ScIn(BO3)2 in R-3, N-on-O substitution
functional: DD-RSH-CAM
E(1-/0) - E_VBM: 4.24 eV
E_CBM - E(1-/0): 3.40 eV

Pr5Si2O8(SeO3)3F in P-1, Si vacancy, site 2i at 0.12 0.72 0.38
functional: HSE06
remark: 4f levels left out
E(4-/2-) - E_VBM: 3.03 eV
E_CBM - E(4-/2-): 2.55 eV

Ba4AgAuO6 in Cmcm, Sr-on-Ag substitution
functional: DD-RSH-CAM
remark: further charges may be stable
E(1-/1+) - E_VBM: 2.46 eV
E_CBM - E(1-/1+): 1.48 eV

V2O5 in C2/m, Mo on V's site
functional: r2SCAN+rVV10 with HSE06 band edges
remark: further charges may be stable
E(0/1+) - E_VBM: 2.53 eV
E_CBM - E(0/1+): 0.61 eV

Sr2ZrO4 in Pbam, Al on Zr's site
functional: r2SCAN with HSE06 band edges
remark: further charges may be stable
E(1-/1+) - E_VBM: 1.03 eV
E_CBM - E(1-/1+): 4.08 eV

PdGeSeS2 in C2/m, Ge vacancy
functional: HSE06
remark: further charges may be stable
E(0/2+) - E_VBM: 0.74 eV
E_CBM - E(0/2+): 1.30 eV
E(1-/0) - E_VBM: 1.23 eV
E_CBM - E(1-/0): 0.81 eV
E(2-/1-) - E_VBM: 1.27 eV
E_CBM - E(2-/1-): 0.77 eV

chalcopyrite Ga2AsP in I-42d, As vacancy
functional: r2SCAN with HSE06 band edges
remark: further charges may be stable
E(3-/2-) - E_VBM: 1.85 eV
E_CBM - E(3-/2-): 0.20 eV

AcSF in P4/nmm, S-on-F antisite defect
functional: r2SCAN with HSE06 band edges
remark: further charges may be stable
E(1+/3+) - E_VBM: 0.27 eV
E_CBM - E(1+/3+): 2.64 eV
E(1-/1+) - E_VBM: 1.23 eV
E_CBM - E(1-/1+): 1.69 eV

HfZrO4 in P21, Y on Hf's site
functional: r2SCAN with HSE06 band edges
E(1-/0) - E_VBM: 0.82 eV
E_CBM - E(1-/0): 4.88 eV

Ba2DySbO6 in Fm-3m, Sb vacancy
functional: HSE06
remark: 4f levels left out
E(2+/3+) - E_VBM: 1.17 eV
E_CBM - E(2+/3+): 4.47 eV
E(5-/1-) - E_VBM: 2.38 eV
E_CBM - E(5-/1-): 3.25 eV

wurtzite GaN in P63mc, Al on Ga's site next to Fe on Ga's site
functional: HSE06
E(1-/0) - E_VBM: 2.72 eV
E_CBM - E(1-/0): 0.47 eV

Li4Ca2MgSi2N6 in C2/m, C on N's site, site 4i at 0.38 0 0.69
functional: HSE06
E(0/1+) - E_VBM: 0.32 eV
E_CBM - E(0/1+): 4.27 eV
E(1-/0) - E_VBM: 1.47 eV
E_CBM - E(1-/0): 3.12 eV

SrBe3O4 in P-62c, Sr vacancy
functional: HSE06
remark: further charges may be stable
E(2-/1-) - E_VBM: 1.35 eV
E_CBM - E(2-/1-): 4.38 eV

beta-LaS2, S vacancy, site 4c at 0.39 0.25 0.14
functional: r2SCAN with HSE06 band edges
E(0/2+) - E_VBM: 0.33 eV
E_CBM - E(0/2+): 0.97 eV

monoclinic ZrO2, N-on-O substitution next to F at an interstitial site
functional: PBE0
remark: N_O–F_i(+4) can rearrange into a lower defect; the host may rearrange around N_O–F_i(+4); N_O–F_i(+3) can rearrange into a lower defect; the host may rearrange around N_O–F_i(+3); N_O–F_i can rearrange into a lower defect
E(3+/4+) - E_VBM: 1.30 eV

Cu2HgSnSe3S in Cm, Mg on Cu's site
functional: r2SCAN with HSE06 band edges
E(0/1+) - E_VBM: 0.40 eV
E_CBM - E(0/1+): 0.01 eV

cubic BaSnO3, F-on-O substitution
functional: r2SCAN with HSE06 band edges
remark: further charges may be stable
E(0/1+) - E_VBM: 2.50 eV
E_CBM - E(0/1+): 0.01 eV

Cd3ZnTe4 in I-42m, interstitial Cd
functional: r2SCAN+rVV10 with HSE06 band edges
remark: further charges may be stable
E(1+/2+) - E_VBM: 1.19 eV
E_CBM - E(1+/2+): 0.52 eV
E(0/1+) - E_VBM: 1.36 eV
E_CBM - E(0/1+): 0.35 eV

kesterite Ag2ZnSiSe4, F-on-Se substitution
functional: HSE06
E(0/1+) - E_VBM: 1.95 eV
E_CBM - E(0/1+): 0.02 eV

Sc2TeS2 in Immm, H at an interstitial site
functional: r2SCAN+rVV10 with HSE06 band edges
E(1-/1+) - E_VBM: 1.22 eV
E_CBM - E(1-/1+): 0.30 eV

GaAlTe3 in Cc, Te vacancy, site 4a at 0.4 0.08 0.65
functional: DD-RSH-CAM
remark: further charges may be stable
E(1-/0) - E_VBM: 1.55 eV
E_CBM - E(1-/0): 0.06 eV

zinc-blende SiGe in F-43m, P-on-Ge substitution next to a P-on-Ge substitution, an ordered alloy
functional: r2SCAN
remark: P_Ge–P_Ge can rearrange into a lower defect
E(1+/2+) - E_VBM: 0.57 eV

CuZn2AlS4 in I-42m, Zn-on-Cu antisite defect
functional: HSE06
E(0/1+) - E_VBM: 3.04 eV
E_CBM - E(0/1+): 0.04 eV

ScInO3 in R-3, N-on-O substitution
functional: r2SCAN with HSE06 band edges
remark: further charges may be stable
E(0/3+) - E_VBM: 1.52 eV
E_CBM - E(0/3+): 3.35 eV
E(1-/0) - E_VBM: 2.33 eV
E_CBM - E(1-/0): 2.55 eV

MgCdSe2 in R3m, Cd-on-Se antisite defect, site 3a at 0 0 0.88
functional: r2SCAN+rVV10 with HSE06 band edges
E(1+/2+) - E_VBM: 1.42 eV
E_CBM - E(1+/2+): 0.89 eV
E(0/1+) - E_VBM: 1.49 eV
E_CBM - E(0/1+): 0.82 eV

Ag2GeTeS2 in Imm2, N-on-S substitution
functional: r2SCAN+rVV10 with HSE06 band edges
E(1-/0) - E_VBM: 0.41 eV
E_CBM - E(1-/0): 0.57 eV

zinc-blende CdTe in F-43m, Y-on-Cd substitution
functional: DD-RSH-CAM
E(0/1+) - E_VBM: 1.96 eV
E_CBM - E(0/1+): 0.01 eV

KBaYSi2O7 in P21/c, Al-on-Si substitution, site 4e at 0.33 0.73 0.38
functional: DD-RSH-CAM
E(0/1+) - E_VBM: 2.05 eV
E_CBM - E(0/1+): 6.59 eV
E(1-/0) - E_VBM: 2.58 eV
E_CBM - E(1-/0): 6.05 eV

CsTbZnSe3 in Cmcm, Cs-on-Tb antisite defect
functional: r2SCAN+rVV10 with HSE06 band edges
remark: further charges may be stable; 4f levels left out
E(2-/1-) - E_VBM: 1.20 eV
E_CBM - E(2-/1-): 1.78 eV

Li(NH3)BH4 in Pnma, C-on-N substitution
functional: HSE06
E(0/1+) - E_VBM: 3.91 eV
E_CBM - E(0/1+): 3.47 eV
E(1-/0) - E_VBM: 5.16 eV
E_CBM - E(1-/0): 2.22 eV

Cd2SeS in P-4m2, Cd vacancy
functional: r2SCAN+rVV10 with HSE06 band edges
E(0/2+) - E_VBM: 0.37 eV
E_CBM - E(0/2+): 1.39 eV
E(2-/1-) - E_VBM: 1.13 eV
E_CBM - E(2-/1-): 0.63 eV

stannite-type Cu2CdSiTe4, F-on-Te substitution
functional: r2SCAN+rVV10 with HSE06 band edges
E(1-/1+) - E_VBM: 0.96 eV
E_CBM - E(1-/1+): 0.33 eV